tantalum niobium silicide (Ta2NbSi6) (C222) by PBE -> average volume per atom 14.7 Å3/atom
BiSbSTe2 (R3m) by PBE+D3(BJ) -> average volume per atom 29.5 Å3/atom
ordered Si1.5Ge0.5C (I-4m2) by PBE -> average volume per atom 13.4 Å3/atom
NiCu2 intermetallic (Immm) by PBEsol -> average volume per atom 11.0 Å3/atom
Ca4Se3O (Pm-3m) by MACE-MPA-0 (machine-learned potential) -> average volume per atom 23.9 Å3/atom
Cu2Al3 (I4/mmm) by PBEsol -> average volume per atom 13.8 Å3/atom
manganese palladium silicide (MnPdSi) (P-62m) by MACE-MPA-0 (machine-learned potential) -> average volume per atom 14.0 Å3/atom
ZrWGe2Si2 (Amm2) by PET-OMAD-S (machine-learned potential) -> average volume per atom 15.4 Å3/atom